Computed values

We ran LAK on r²SCAN geometries on a Zn atom (bonded to 4 O at 1.93 to 2.01 Å) in reduced-density amorphous InGaZnO4 (ρ = 5.24 g cm⁻³) (undefected host, quenched structure no. 8) (remark: such values missed their lab check; a learned potential made the glass) and found that its quadrupole coupling C_Q of ⁶⁷Zn is -20.8 MHz.

When a Zn atom (bonded to 5 O; 3.52 Å from the defect) at an O vacancy (charge +2; the missing O was bonded to 3 In and 1 Ga; nearest metals Ga at 2.1 Å, In at 2.3 Å, In at 2.4 Å, In at 2.8 Å and Zn at 2.9 Å) in a-InGaZnO (In:Ga:Zn = 3:2:1) is calculated with DFT-r2SCAN (remark: such values missed their lab check; a learned potential made the glass; includes a lasting rearrangement of the glass), the quadrupole coupling C_Q of ⁶⁷Zn is 26.6 MHz and the field-gradient asymmetry η is 0.16.

When a Zn atom (bonded to 4 O; 3.41 Å from the defect) at an O vacancy holding one H (charge +1; as H on metal; the missing O was bonded to 1 In and 3 Zn; nearest metals Zn at 2.0 Å, In at 2.1 Å, Zn at 2.4 Å, Zn at 2.5 Å and Zn at 3.4 Å) in a-InGaZnO (In:Ga:Zn = 3:1:2) is calculated with DFT-r2SCAN (remark: such values missed their lab check; a learned potential made the glass), the quadrupole coupling C_Q of ⁶⁷Zn is 25.9 MHz and the field-gradient asymmetry η is 0.29.

We ran DFT-r2SCAN on a Zn atom (bonded to 4 O; 3.80 Å from the defect) at an O vacancy (charge 0; the missing O was bonded to 1 In and 3 Zn; nearest metals Zn at 1.7 Å, In at 1.9 Å, Zn at 2.1 Å, Zn at 2.4 Å and Zn at 3.2 Å) in In-Zn-O in the amorphous phase (In:Zn at. ratio 1:3) (remark: such values missed their lab check; a learned potential made the glass; it may ionize in a larger cell; the sign means little, as η is near 1) and found that its quadrupole coupling C_Q of ⁶⁷Zn is 14.1 MHz and its field-gradient asymmetry η is 0.94.

When a Zn atom (bonded to 3 O and 1 H; to 4 O without the defect; 1.83 Å from the defect) at an O vacancy holding one H (charge +1; as H on metal; the missing O was bonded to 4 Zn; nearest metals Zn at 1.8 Å, Zn at 1.9 Å, Zn at 1.9 Å, Zn at 2.7 Å and Ga at 3.8 Å) in Ga-Zn-O in the amorphous phase (Ga:Zn at. ratio 1:5) is calculated with HSE06 on r²SCAN geometries (remark: such values missed their lab check; a learned potential made the glass), the quadrupole coupling C_Q of ⁶⁷Zn is -21.7 MHz.

We ran HSE06 on r²SCAN geometries on a Zn atom (bonded to 4 O at 1.95 to 2.03 Å) in amorphous In-Ga-Zn oxide (In:Ga:Zn = 1:1:2) (defect-free, quenched sample 5) (remark: such values missed their lab check; a learned potential made the glass; the sign means little, as η is near 1) and found that its quadrupole coupling C_Q of ⁶⁷Zn is 8.5 MHz.

When a Zn atom (bonded to 4 O; 3.51 Å from the defect) at an O vacancy holding one H (charge +1; as H on metal; the missing O was bonded to 1 In, 1 Ga and 1 Zn; nearest metals Ga at 1.6 Å, Zn at 2.0 Å, In at 2.4 Å, Zn at 3.5 Å and Zn at 3.7 Å) in a-InGaZnO (In:Ga:Zn = 2:1:2) is calculated with LAK on r²SCAN geometries (remark: such values missed their lab check; a learned potential made the glass; the sign means little, as η is near 1), the quadrupole coupling C_Q of ⁶⁷Zn is 16.0 MHz.

When a Zn atom (bonded to 4 O at 1.89 to 2.17 Å) in a-InGaZnO (In:Ga:Zn = 1:3:6) (undefected host, quenched structure no. 4) is calculated with DFT-r2SCAN (remark: such values missed their lab check; a learned potential made the glass), the quadrupole coupling C_Q of ⁶⁷Zn is 36.8 MHz and the field-gradient asymmetry η is 0.29.

When a Zn atom (bonded to 4 O; 3.65 Å from the defect) at interstitial H (charge -1; as H on metal; nearest metals Ga at 1.6 Å, Zn at 2.4 Å, Ga at 3.0 Å, Ga at 3.2 Å and Zn at 3.3 Å) in amorphous Ga-Zn oxide (Ga:Zn = 1:1) is calculated with HSE06 on r²SCAN geometries (remark: such values missed their lab check; a learned potential made the glass; usually not the lowest form at this charge), the quadrupole coupling C_Q of ⁶⁷Zn is 21.4 MHz.

When a Zn atom (bonded to 3 O and 1 H; to 4 O without the defect; 1.72 Å from the defect) at an O vacancy holding one H (charge -1; as H on metal; the missing O was bonded to 2 Ga and 1 Zn; nearest metals Ga at 1.8 Å, Zn at 1.9 Å, Ga at 2.7 Å, Ga at 3.1 Å and Ga at 3.4 Å) in a-InGaZnO (In:Ga:Zn = 1:1:4) is calculated with HSE06 on r²SCAN geometries (remark: such values missed their lab check; a learned potential made the glass; it may ionize in a larger cell; metals trap two of the electrons, and in HSE06 such forms are almost never as stable as charge +1), the quadrupole coupling C_Q of ⁶⁷Zn is 20.5 MHz.

When a Zn atom (bonded to 4 O at 1.89 to 1.98 Å) in a-InGaZnO (In:Ga:Zn = 2:2:1) (undefected host, quenched structure no. 1) is calculated with HSE06 on r²SCAN geometries (remark: such values missed their lab check; a learned potential made the glass), the quadrupole coupling C_Q of ⁶⁷Zn is 11.0 MHz.

When a Zn atom (bonded to 4 O; 2.37 Å from the defect) at an O vacancy holding one H (charge -1; as H on metal; the missing O was bonded to 2 In and 1 Ga; nearest metals In at 1.4 Å, In at 1.8 Å, Ga at 2.3 Å, Zn at 3.4 Å and Zn at 3.4 Å) in a-InGaZnO (In:Ga:Zn = 1:3:2) is calculated with HSE06 on r²SCAN geometries (remark: such values missed their lab check; a learned potential made the glass; metals trap two of the electrons, and in HSE06 such forms are almost never as stable as charge +1), the quadrupole coupling C_Q of ⁶⁷Zn is 26.9 MHz.

When a Zn atom (bonded to 4 O; 3.55 Å from the defect) at an O vacancy holding two H (charge 0; as two H on metals; the missing O was bonded to 2 In and 2 Ga; nearest metals Ga at 1.7 Å, Ga at 2.2 Å, In at 2.4 Å, In at 2.4 Å and Zn at 3.6 Å) in a-InGaZnO (In:Ga:Zn = 4:2:3) is calculated with LAK on r²SCAN geometries (remark: such values missed their lab check; a learned potential made the glass), the quadrupole coupling C_Q of ⁶⁷Zn is -24.2 MHz.

When a Zn atom (bonded to 5 O; 2.48 Å from the defect) at interstitial H (charge -1; as a hydroxyl; nearest metals Zn at 2.5 Å, Zn at 2.6 Å, Ga at 2.7 Å, In at 2.8 Å and Ga at 3.0 Å) in amorphous In-Ga-Zn oxide (In:Ga:Zn = 2:1:1) is calculated with LAK on r²SCAN geometries (remark: such values missed their lab check; a learned potential made the glass; the structure isn't a minimum in HSE06; metals trap two of the electrons, and in HSE06 such forms are almost never as stable as charge +1; includes a lasting rearrangement of the glass), the quadrupole coupling C_Q of ⁶⁷Zn is -25.4 MHz.

When a Zn atom (bonded to 4 O; 3.89 Å from the defect) at an O vacancy (charge +2; the missing O was bonded to 4 Zn; nearest metals Zn at 1.9 Å, Zn at 2.0 Å, Zn at 2.1 Å, Zn at 2.5 Å and Zn at 2.9 Å) in In-Zn-O in the amorphous phase (In:Zn at. ratio 1:5) is calculated with DFT-r2SCAN (remark: such values missed their lab check; a learned potential made the glass), the quadrupole coupling C_Q of ⁶⁷Zn is 22.4 MHz and the field-gradient asymmetry η is 0.59.

We ran HSE06 on r²SCAN geometries on a Zn atom (bonded to 4 O; 3.69 Å from the defect) at an O vacancy holding one H (charge -1; as H on metal; the missing O was bonded to 1 In and 3 Zn; nearest metals In at 1.9 Å, Zn at 1.9 Å, Zn at 2.3 Å, Zn at 2.4 Å and Zn at 3.6 Å) in amorphous In-Zn oxide (In:Zn = 1:2) (remark: such values missed their lab check; a learned potential made the glass; it may ionize in a larger cell; metals trap two of the electrons, and in HSE06 such forms are almost never as stable as charge +1) and found that its quadrupole coupling C_Q of ⁶⁷Zn is -20.7 MHz.